DFT results

Formula, Space group, Case, Functional, Remark, Result, expt.
Mg3Cd2ZnSe6, P3m1, -, MGGAC, -, electron effective mass 0.23 m0, -
tetragonal Tl₂VI₅Br, I4mm, -, MGGAC, -, magnetic moment per atom 0.11 μB per atom, -
rhombohedral CsNa₂As, R3m, -, PBEsol+D3, -, calculated energy band gap 0.00 eV, -
orthorhombic LaPdSn₂, Cmcm, -, vdW-DF, doubtful: it includes the strain energy of another functional's geometry, heat of formation -0.63 eV per atom, -
tetragonal K₂NbBr₂I₄, I4/mmm, -, HSE06, doubtful: it includes the strain energy of another functional's geometry, heat of formation -1.19 eV per atom, -
α-Bi₂SeO₅, -, -, optPBE-vdW, -, calculated energy band gap 2.87 eV, -
SnTaMoS6, P3m1, -, r²SCAN+rVV10, -, density of electronic states g(E) within roughly 0.2 eV on either side of the Fermi level 0.332 states/eV per atom, -
orthorhombic PuCoC₂, Amm2, "biaxial ε_∥ = +1.5%, (001) plane", CHGNet 0.3.0 (machine-learned potential), -, frequency of the lowest Γ-point optical mode (negative values denote imaginary frequencies) 115.7 cm-1, -
monoclinic C₅H₁₁NO₂, P2₁/c, -, MGGAC, -, electron effective mass 1.53 m0, -
cubic ZnTiH₆, Fm3̄m, -, r²SCAN, doubtful: the cell is unstable against strain in DFT, G_H 23.93 GPa; isotropic Young's modulus in the Voigt–Reuss–Hill (VRH) scheme 62.80 GPa; elastic stiffness c11 123.9 GPa; elastic stiffness c12 21.63 GPa; elastic stiffness c44 13.60 GPa; polycrystalline Poisson's ratio ν (Hill average) 0.312, -
orthorhombic ordered Ga₀.₅In₀.₅P₀.₅As₀.₅, Pmm2, -, PET-OMat-S (machine-learned potential), -, heat of formation -0.28 eV per atom, -
Rh2Pt7, Fmmm, -, r²SCAN, without LO-TO splitting, highest phonon wavenumber at q = 0 (without LO–TO splitting) 189 cm-1, -
Fe4Co8Al3Si, Pm-3m, -, PBEsol, -, heat of formation -0.37 eV per atom, -
orthorhombic Co₂PtPd, Pmmm, -, LDA, -, bulk elastic modulus 255 GPa, -
tetragonal Mg₂AuGaSe₄, I4̄2m, -, PET-MAD-S 1.6 (machine-learned potential), -, frequency of the lowest Γ-point optical mode (negative values denote imaginary frequencies) -34.92 cm-1, -
IrSi, P63/mmc, -, PET-MAD-S 1.6 (machine-learned potential), -, G_H 86.71 GPa; isotropic Young's modulus in the Voigt–Reuss–Hill (VRH) scheme 229.5 GPa; elastic stiffness c11 285.2 GPa; elastic stiffness c12 234.3 GPa; elastic stiffness c13 90.30 GPa; elastic stiffness c33 561.5 GPa, -
RuNi2Ge4, R-3m, -, GAM, -, calculated energy band gap 0.00 eV, -
rock-salt RbF, -, +2% uniaxial deformation along [001], PBEsol, doubtful, harmonic average of the effective mass of holes over crystal directions 2.707 m0, -
tetragonal Zn₂GeVAs₄, I4̄2m, -, r²SCAN, not the ground state, mass per unit volume 5.124 g/cm3; mean distance to the closest neighbouring atom 2.429 Å; length of lattice vector a 5.684 Å; c-axis lattice parameter 11.11 Å; V-site bond length averaged over the 4 nearest neighbours 2.415 Å, -
tetragonal CdSn₄Se₅, I4/mmm, -, HSE12s, doubtful, calculated minimum direct energy gap 0.572 eV, -
trigonal InAlWO₆, P3̄1c, "biaxial ε_∥ = +1.2%, (112̄0) plane", r²SCAN, -, length of lattice vector a 5.026 Å; c-axis lattice parameter 9.304 Å; mass per unit volume 6.953 g/cm3; mean distance to the closest neighbouring atom 1.936 Å; min. O–1NN distance 1.892 Å; d_max from O to its first coordination shell 1.930 Å, -
orthorhombic Li₂Mn₂SnO₆, Cmce, -, PBE+U, -, largest local spin magnetic moment μ_spin 3.840 Bohr magnetons, -
C18H12N4, P-1, -, PBEsol+D3(BJ), doubtful, harmonic average of the effective mass of holes over crystal directions 0.955 m0, -
cubic Cu₃BiTe₄, P4̄3m, -, MACE-MPA-0 (machine-learned potential), without LO-TO splitting, highest phonon wavenumber at q = 0 (without LO–TO splitting) 159 cm-1, -
monoclinic C₁₆H₆N₄O₄, P2₁, at 6 GPa, r²SCAN+D3(BJ), -, length of lattice vector a 3.353 Å; lattice constant b 8.228 Å; c-axis lattice parameter 18.97 Å; mass per unit volume 2.032 g/cm3; mean distance to the closest neighbouring atom 1.200 Å; min. O–1NN distance 1.220 Å, -
trigonal RbNiO₆I, P312, at 4.5 GPa, revTPSS, -, mean atomic volume 14.5 Å3/atom, -
cubic BaYPt₄, F4̄3m, -, r²SCAN-L, -, density of electronic states g(E) within roughly 0.2 eV on either side of the Fermi level 0.723 states/eV per atom, -
tetragonal YSc₂SiC, P4/mmm, -, HSE06, -, mean atomic volume 18.8 Å3/atom, -
monoclinic C₆HF₅O, Cc, -1% uniaxial deformation along [100], PBEsol0, -, calculated minimum direct energy gap 5.013 eV, -
tetragonal Ta₇Cr, I4/mmm, -, MACE-MPA-0 (machine-learned potential), without LO-TO splitting, highest phonon wavenumber at q = 0 (without LO–TO splitting) 181 cm-1, -
monoclinic CuSO₄, C2/c, -, HSE06, -, largest local spin magnetic moment μ_spin 0.765 Bohr magnetons; median of the optical transition energies 12.60 eV, "CuSO4 (CuSO4 type, Pnma): ordered moment = 0.8 μB (for Cu, neutron diffraction)"
rhombohedral Ag₄In₂Sn, R3̄m, -, PBEsol, -, mean atomic volume 19.8 Å3/atom, -